Simulation summary

HSE06 on r²SCAN geometries predicts that a Ga atom (bonded to 5 O; 3.31 Å from the defect) at interstitial H (charge -1; as H on metal; nearest metals Ga at 1.7 Å, In at 2.2 Å, In at 2.8 Å, Ga at 2.9 Å and Ga at 3.1 Å) in amorphous In-Ga oxide (In:Ga = 2:1) (remark: such values missed their lab check; a learned potential made the glass; the structure isn't a minimum in HSE06; usually not the lowest form at this charge) has a ⁷¹Ga quadrupole coupling constant (C_Q) of -15.9 MHz.

HSE06 on r²SCAN geometries gives a Ga atom (bonded to 4 O; 3.47 Å from the defect) at interstitial H (charge +1; as a hydroxyl; nearest metals Ga at 2.5 Å, Ga at 2.6 Å, In at 2.8 Å, Ga at 2.8 Å and In at 2.9 Å) in amorphous In-Ga-O with In:Ga = 1:5 (remark: such values missed their lab check; a learned potential made the glass) a ⁷¹Ga quadrupole coupling constant (C_Q) of -11.1 MHz.

LAK on r²SCAN geometries gives a Ga atom (bonded to 5 O; 2.47 Å from the defect) at interstitial H (charge +1; as a hydroxyl; nearest metals Ga at 2.3 Å, Ga at 2.5 Å, Ga at 2.6 Å, In at 2.8 Å and In at 2.9 Å) in amorphous In-Ga-O with In:Ga = 1:2 (remark: such values missed their lab check; a learned potential made the glass) a ⁷¹Ga quadrupole coupling constant (C_Q) of -15.7 MHz.

LAK on r²SCAN geometries gives a Ga atom (bonded to 4 O at 1.81 to 1.88 Å) in amorphous Ga-Zn-O with Ga:Zn = 5:1 (defect-free, quenched sample 8) (remark: such values missed their lab check; a learned potential made the glass; the sign means little, as η is near 1) a ⁷¹Ga quadrupole coupling constant (C_Q) of 9.8 MHz.

r²SCAN with semicore states gives a Ga atom (bonded to 4 O at 1.78 to 1.90 Å) in amorphous In-Ga-Zn-O (In:Ga:Zn = 1:2:1) (defect-free, quenched sample 7) (remark: such values missed their lab check; a learned potential made the glass) a ⁷¹Ga quadrupole coupling constant (C_Q) of 24.6 MHz.

r²SCAN gives a Ga atom (with a share of the trapped electrons; neighbours O at 1.86, 1.88 and 1.94 Å; nearest metal In at 3.07 Å; 1.67 Å from the defect) at an O vacancy (charge 0; the missing O was bonded to 2 In and 2 Ga; nearest metals Ga at 1.7 Å, In at 1.9 Å, Ga at 2.6 Å, In at 2.7 Å and Ga at 3.6 Å) in amorphous In-Ga-Zn-O (In:Ga:Zn = 2:3:1) (remark: such values missed their lab check; a learned potential made the glass) a ⁷¹Ga quadrupole coupling constant (C_Q) of -7.8 MHz and a η (EFG) of 0.76.

HSE06 on r²SCAN geometries predicts that a Ga atom (bonded to 4 O; 3.66 Å from the defect) at interstitial H (charge -1; as a hydroxyl; nearest metals Zn at 2.5 Å, Zn at 2.6 Å, In at 2.8 Å, Ga at 2.9 Å and Zn at 3.1 Å) in a-InGaZnO<sub>4</sub> at a low density of 5.24 g/cm³ (remark: such values missed their lab check; a learned potential made the glass; the structure isn't a minimum in HSE06; metals trap two of the electrons, and in HSE06 such forms are almost never as stable as charge +1) has a ⁷¹Ga quadrupole coupling constant (C_Q) of 22.4 MHz.

HSE06 on r²SCAN geometries gives a Ga atom (bonded to 4 O; 2.92 Å from the defect) at interstitial H (charge -1; as H on metal; nearest metals Zn at 1.6 Å, Zn at 1.7 Å, Zn at 2.3 Å, Zn at 2.5 Å and Ga at 2.9 Å) in amorphous Ga-Zn-O with Ga:Zn = 1:2 (remark: such values missed their lab check; a learned potential made the glass; usually not the lowest form at this charge) a ⁷¹Ga quadrupole coupling constant (C_Q) of 16.2 MHz.

r²SCAN predicts that a Ga atom (bonded to 4 O; 2.39 Å from the defect) at interstitial H (charge -1; as a hydroxyl; nearest metals Zn at 2.2 Å, Zn at 2.4 Å, Ga at 2.4 Å, Zn at 2.7 Å and Zn at 2.8 Å) in amorphous In-Ga-Zn-O (In:Ga:Zn = 1:3:6) (remark: such values missed their lab check; a learned potential made the glass; metals trap two of the electrons, and in HSE06 such forms are almost never as stable as charge +1; includes a lasting rearrangement of the glass) has a ⁷¹Ga quadrupole coupling constant (C_Q) of 18.2 MHz and a η (EFG) of 0.62.

r²SCAN predicts that a Ga atom (bonded to 4 O; 3.86 Å from the defect) at an O vacancy holding one H (charge +1; as H on metal; the missing O was bonded to 3 Ga; nearest metals Ga at 1.9 Å, Ga at 2.2 Å, Ga at 2.2 Å, Ga at 3.2 Å and Ga at 3.4 Å) in amorphous Ga2O3 (remark: such values missed their lab check; a learned potential made the glass) has a ⁷¹Ga quadrupole coupling constant (C_Q) of -31.3 MHz and a η (EFG) of 0.12.

r²SCAN gives a Ga atom (bonded to 4 O; to 5 O without the defect; 3.70 Å from the defect) at an O vacancy (charge +2; the missing O was bonded to 3 In; nearest metals In at 2.0 Å, In at 2.3 Å, In at 2.4 Å, Ga at 3.1 Å and Ga at 3.4 Å) in amorphous In-Ga-Zn-O (In:Ga:Zn = 3:2:1) (remark: such values missed their lab check; a learned potential made the glass) a ⁷¹Ga quadrupole coupling constant (C_Q) of 19.6 MHz and a η (EFG) of 0.51.

r²SCAN with semicore states gives a Ga atom (bonded to 4 O at 1.81 to 1.88 Å) in amorphous Ga-Zn-O with Ga:Zn = 2:1 (defect-free, quenched sample 7) (remark: such values missed their lab check; a learned potential made the glass) a ⁷¹Ga quadrupole coupling constant (C_Q) of 8.6 MHz.

LAK on r²SCAN geometries gives a Ga atom (bonded to 4 O; 2.62 Å from the defect) at an O vacancy (charge 0; the missing O was bonded to 1 In, 1 Ga and 1 Zn; nearest metals In at 2.3 Å, Zn at 2.3 Å, Ga at 2.6 Å, Ga at 2.6 Å and Zn at 3.2 Å) in amorphous In-Ga-Zn-O (In:Ga:Zn = 1:4:1) (remark: such values missed their lab check; a learned potential made the glass; it may ionize in a larger cell; includes a lasting rearrangement of the glass) a ⁷¹Ga quadrupole coupling constant (C_Q) of 25.6 MHz.

r²SCAN gives a Ga atom (neighbours O at 1.89, 1.96, 2.10, 2.17 and 2.27 Å; H at 1.63 Å; nearest metal Ga at 2.97 Å; 1.63 Å from the defect) at interstitial H (charge -1; as H on metal; nearest metals Ga at 1.6 Å, Zn at 2.2 Å, Ga at 2.5 Å, Zn at 2.9 Å and Zn at 3.0 Å) in amorphous Ga-Zn oxide (Ga:Zn = 1:1) (remark: such values missed their lab check; a learned potential made the glass; usually not the lowest form at this charge; the sign means little, as η is near 1) a ⁷¹Ga quadrupole coupling constant (C_Q) of 33.5 MHz and a η (EFG) of 0.96.

r²SCAN with semicore states gives a Ga atom (bonded to 5 O at 1.88 to 2.03 Å) in amorphous In-Ga-O with In:Ga = 3:1 (defect-free, quenched sample 7) (remark: such values missed their lab check; a learned potential made the glass) a ⁷¹Ga quadrupole coupling constant (C_Q) of -21.5 MHz.

HSE06 on r²SCAN geometries gives a Ga atom (bonded to 4 O; 2.44 Å from the defect) at interstitial H (charge +1; as a hydroxyl; nearest metals Zn at 2.4 Å, Ga at 2.4 Å, In at 2.4 Å, Zn at 2.6 Å and In at 2.7 Å) in amorphous In-Ga-Zn oxide (In:Ga:Zn = 2:1:3) (remark: such values missed their lab check; a learned potential made the glass; includes a lasting rearrangement of the glass; the sign means little, as η is near 1) a ⁷¹Ga quadrupole coupling constant (C_Q) of -17.2 MHz.

r²SCAN gives a Ga atom (with a share of the trapped electrons; neighbours O at 1.91, 1.93 and 1.98 Å; nearest metal Ga at 2.45 Å; 2.26 Å from the defect) at an O vacancy holding one H (charge -1; as H on metal; the missing O was bonded to 2 In and 2 Ga; nearest metals Ga at 2.3 Å, In at 2.3 Å, Ga at 2.5 Å, In at 2.7 Å and Ga at 2.8 Å) in amorphous In-Ga-O with In:Ga = 1:1 (remark: such values missed their lab check; a learned potential made the glass; it may ionize in a larger cell; metals trap two of the electrons, and in HSE06 such forms are almost never as stable as charge +1) a ⁷¹Ga quadrupole coupling constant (C_Q) of -28.0 MHz and a η (EFG) of 0.33.

LAK on r²SCAN geometries gives a Ga atom (bonded to 4 O; 3.20 Å from the defect) at an O vacancy holding one H (charge +1; as H on metal; the missing O was bonded to 2 In, 1 Ga and 1 Zn; nearest metals Ga at 1.6 Å, Zn at 2.1 Å, In at 2.4 Å, In at 2.5 Å and Ga at 3.2 Å) in amorphous In-Ga-Zn-O (In:Ga:Zn = 4:1:1) (remark: such values missed their lab check; a learned potential made the glass) a ⁷¹Ga quadrupole coupling constant (C_Q) of 17.5 MHz.

r²SCAN predicts that a Ga atom (bonded to 5 O; 3.04 Å from the defect) at an O vacancy holding two H (charge 0; as two H on metals; the missing O was bonded to 3 In; nearest metals In at 1.9 Å, In at 2.1 Å, In at 2.3 Å, In at 3.1 Å and Ga at 3.4 Å) in amorphous In-Ga-Zn-O (In:Ga:Zn = 2:1:1) (remark: such values missed their lab check; a learned potential made the glass) has a ⁷¹Ga quadrupole coupling constant (C_Q) of 16.8 MHz and a η (EFG) of 0.49.

LAK on r²SCAN geometries gives a Ga atom (neighbours O at 1.87, 1.88, 1.96 and 1.98 Å; H at 1.79 Å; nearest metal Zn at 3.01 Å; 1.79 Å from the defect) at an O vacancy holding one H (charge +1; as H on metal; the missing O was bonded to 1 In, 1 Ga and 1 Zn; nearest metals Ga at 1.8 Å, Zn at 2.0 Å, In at 2.2 Å, In at 3.3 Å and In at 3.7 Å) in amorphous In-Ga-Zn-O (In:Ga:Zn = 10:1:1) (remark: such values missed their lab check; a learned potential made the glass; the structure isn't a minimum in HSE06) a ⁷¹Ga quadrupole coupling constant (C_Q) of -14.4 MHz and a η (EFG) of 0.73.